{"formula": "C5H10N2O", "sg": "Cc", "xc": "r²SCAN + spin-orbit coupling", "spin splitting of the valence band [meV]": 0.00, "magnitude of the conduction-band spin splitting [meV]": 0.00}
{"formula": "Mn-Ru compound MnRu3", "sg": "P6_3/mmc", "xc": "r2SCAN", "local magnetic moment on Mn [μ_B]": 3.27, "local magnetic moment on Ru [μ_B]": -0.70}
{"formula": "Rb7O2Cl3", "sg": "I4/mmm", "xc": "r²SCAN+rVV10", "energy separation ΔE to the next valence band [eV]": 0.00}
{"formula": "LaRh2P", "sg": "Cmcm", "xc": "r2SCAN", "Vzz(La) [×10²¹ V/m²]": -4.52, "EFG asymmetry parameter η at the La site": 0.51, "La quadrupolar coupling magnitude [MHz]": 22.5, "maximum lanthanum nuclear quadrupole resonance (NQR) frequency [MHz]": 4.69, "Vzz(P) [×10²¹ V/m²]": -2.94, "EFG asymmetry parameter η at the P site": 0.08}
{"formula": "TlH2I3", "sg": "C2/c", "xc": "r²SCAN+rVV10", "E_form [eV atom⁻¹]": -0.20}
{"formula": "N2H8SiF6", "sg": "P6_3mc", "xc": "r²SCAN+rVV10", "electron occupation of the 2p subshell per fluorine atom": 5.7, "occupied F 2p band center relative to the valence band maximum [eV]": -1.64}
{"formula": "Sr2ZrIrO6", "sg": "I4/m", "case": "193Ir Mössbauer spectrum", "xc": "r2SCAN", "δIS (Ir, rel. to Ir metal) [mm/s]": -1.05}
{"formula": "Ni-Ir-Zn compound Ni12IrZn3", "sg": "P4/mmm", "xc": "r2SCAN", "ħω_p [eV]": 3.97, "square root of the mean-square Fermi velocity [×10⁵ m/s]": 2.94, "product of resistivity and mean free path [×10⁻¹⁶ Ω m²]": 11.3, "plasma frequency along the direction where it is lowest [eV]": 3.27, "maximum plasma frequency [eV]": 4.27, "ρλ along the most favorable axis [×10⁻¹⁶ Ω m²]": 9.44}
{"formula": "MnAg3Zn12", "sg": "P4/mmm", "xc": "r2SCAN", "magnetic moment per atom [μB per atom]": 0.00}
{"formula": "Ni-Pd-Pt-Al compound NiPdPtAl", "sg": "Pmmm", "xc": "r2SCAN", "magnetic moment per atom [μB per atom]": 0.20}
{"formula": "Mn3SiO4F2", "sg": "Pnma", "xc": "r²SCAN+U", "electron occupation of the 2p subshell per fluorine atom": 5.7, "occupied F 2p band center relative to the valence band maximum [eV]": -5.05}
{"formula": "CsAgBiBr6 (cesium silver bismuth bromide)", "sg": "C2", "xc": "r²SCAN+rVV10", "average volume per atom [Å^3/atom]": 39.5}